[detailed balance with unit sticking on optB88-vdW//rev-vdW-DF2] AlF on aluminum-terminated D0₂₃-structured ZrAl3(110) (remark: the same calculation in rev-vdW-DF2 missed its lab check on binding energies): log10 of the desorption rate constant in s⁻¹ (200 °C) = -0.3, log10 of the desorption rate constant in s⁻¹ (300 °C) = 2.4, log10 of the desorption rate constant in s⁻¹ (400 °C) = 4.3
[HSE] cubic ordered Mg0.25Zn0.75Se (P-43m), strontium-for-zinc substitution (SrZn), ordered alloy: distance from the Sr atom to its nearest neighbour, Se (charge 0) = 2.86 Å, displacement of the Sr atom from the lattice site (charge 0) = 0.05 Å